crystal & system & functional & remark & result \\
\hline
amorphous InGaZnO4 cooled from the melt at 270 K/ps & O atom (neighbours Ga at 1.84 Å (which has 4 O), Ga at 1.91 Å (4 O), Ga at 1.96 Å (4 O)), melt-quench model no. 3, without defects, 1 eV smearing, energy calibration from the experimental ZnO peak position & r2SCAN with a full core hole & such values missed their lab check; a learned potential made the glass & O K-edge absorption threshold (taken at a cross-section of 0.25 Mb) 532.78 eV; spectral centroid Ec of the oxygen K-edge absorption in the range 528 to 548 eV 538.63 eV; photon energy at the only peak of the oxygen K-edge X-ray absorption spectrum 535.3 eV \\
amorphous In-Ga-Zn oxide (In:Ga:Zn = 5:1:3) & O atom (neighbours Ga at 1.85 Å (which has 4 O), Zn at 1.97 Å (4 O), In at 2.24 Å (6 O), Zn at 2.47 Å (4 O)), defect-free, quenched sample 2, 1 eV broadening, energy scale calibrated to ZnO's measured peak & r2SCAN with a full core hole & such values missed their lab check; a learned potential made the glass & O K-edge absorption threshold (taken at a cross-section of 0.25 Mb) 532.00 eV; spectral centroid Ec of the oxygen K-edge absorption in the range 528 to 548 eV 538.12 eV; location of the 1st of 2 maxima in the O K-edge absorption cross-section 534.0 eV; O K-edge absorption peak energy (2nd of 2 peaks) 537.0 eV \\
amorphous mixed oxide of indium, gallium and zinc in the atomic proportions 3:1:2 & O atom (neighbours Zn at 1.92 Å (which has 4 O), Zn at 1.97 Å (4 O), Zn at 2.06 Å (5 O), In at 2.14 Å (5 O)), melt-quench model no. 3, without defects, 1 eV smearing, energy calibration from the experimental ZnO peak position & r2SCAN with a full core hole & such values missed their lab check; a learned potential made the glass & O K-edge absorption threshold (taken at a cross-section of 0.25 Mb) 532.17 eV; spectral centroid Ec of the oxygen K-edge absorption in the range 528 to 548 eV 538.69 eV; location of the 1st of 3 maxima in the O K-edge absorption cross-section 534.5 eV; O K-edge absorption peak energy (2nd of 3 peaks) 537.6 eV; O K-edge photoabsorption peak location (no. 3 of 3) 541.7 eV \\
amorphous In-Ga-Zn oxide (In:Ga:Zn = 4:1:1) & O atom (neighbours Ga at 1.86 Å (which has 4 O), In at 2.05 Å (5 O), In at 2.10 Å (5 O)), defect-free, quenched sample 3, 1 eV broadening, energy scale calibrated to ZnO's measured peak & r2SCAN with half a core hole & such values missed their lab check; a learned potential made the glass & O K-edge absorption threshold (taken at a cross-section of 0.25 Mb) 531.86 eV; spectral centroid Ec of the oxygen K-edge absorption in the range 528 to 548 eV 539.03 eV; location of the 1st of 3 maxima in the O K-edge absorption cross-section 534.8 eV; O K-edge absorption peak energy (2nd of 3 peaks) 538.0 eV; O K-edge photoabsorption peak location (no. 3 of 3) 543.0 eV \\
amorphous mixed oxide of indium, gallium and zinc in the atomic proportions 4:2:3 & O atom (of a hydroxyl; neighbours Zn at 2.03 Å (which has 4 O), Zn at 2.05 Å (5 O), In at 2.26 Å (5 O); H at 0.979 Å; 0.98 Å from the defect) at interstitial H (charge +1; as a hydroxyl; nearest metals Zn at 2.3 Å, Zn at 2.4 Å, Zn at 2.4 Å, In at 2.5 Å and Ga at 3.0 Å), spectrum broadened by 1 eV, photon energies calibrated using the experimental ZnO peak & r2SCAN with a full core hole & such values missed their lab check; a learned potential made the glass & O K-edge absorption threshold (taken at a cross-section of 0.25 Mb) 533.62 eV; spectral centroid Ec of the oxygen K-edge absorption in the range 528 to 548 eV 539.16 eV; location of the 1st of 2 maxima in the O K-edge absorption cross-section 537.0 eV; O K-edge absorption peak energy (2nd of 2 peaks) 543.5 eV \\
amorphous In-Ga-Zn oxide (In:Ga:Zn = 1:3:6) & O atom (neighbours Ga at 1.89 Å (which has 5 O), Zn at 1.98 Å (4 O), In at 2.11 Å (6 O), Zn at 2.48 Å (6 O)), defect-free, quenched sample 4, 1 eV broadening, energy scale calibrated to ZnO's measured peak & LAK with a full core hole on r2SCAN geometries & such values missed their lab check; a learned potential made the glass & O K-edge absorption threshold (taken at a cross-section of 0.25 Mb) 532.40 eV; spectral centroid Ec of the oxygen K-edge absorption in the range 528 to 548 eV 538.40 eV; location of the 1st of 3 maxima in the O K-edge absorption cross-section 534.2 eV; O K-edge absorption peak energy (2nd of 3 peaks) 537.0 eV; O K-edge photoabsorption peak location (no. 3 of 3) 540.8 eV \\
amorphous In-Zn oxide (In:Zn = 1:3) & O atom (neighbours Zn at 1.89 Å (which has 4 O), Zn at 1.98 Å (5 O), In at 2.13 Å (6 O), In at 2.22 Å (4 O); 3.19 Å from the defect) at an O vacancy (charge 0; the missing O was bonded to 2 In and 2 Zn; nearest metals Zn at 1.5 Å, In at 1.9 Å, In at 2.4 Å, Zn at 2.6 Å and Zn at 3.0 Å), 1 eV broadening, energy scale calibrated to ZnO's measured peak & LAK with a full core hole on r2SCAN geometries & such values missed their lab check; a learned potential made the glass; it may ionize in a larger cell; includes a lasting rearrangement of the glass & O K-edge absorption threshold (taken at a cross-section of 0.25 Mb) 531.60 eV; spectral centroid Ec of the oxygen K-edge absorption in the range 528 to 548 eV 538.65 eV; location of the 1st of 2 maxima in the O K-edge absorption cross-section 537.8 eV; O K-edge absorption peak energy (2nd of 2 peaks) 545.7 eV \\